compound	system	method	remark	result
WF6 adsorbed on bare monoclinic ZrO2(-111)	coverage 0.75 per nm², intact	r2SCAN+rVV10	at best metastable, as a reacted form is lower in r2SCAN+rVV10	minimum F-Zr distance between adsorbate F and surface Zr 2.16 Å; minimum W-O distance between adsorbate W and surface O 1.86 Å; largest W-F bond length change upon adsorption 0.239 Å
HF adsorbed on bare ZrN(100)	coverage 0.73 per nm², reacted: split into F (on Zr) and H (on Zr), 1 F-H bond opened	vdW-DF2	-	minimum F-Zr distance between adsorbate F and surface Zr 1.99 Å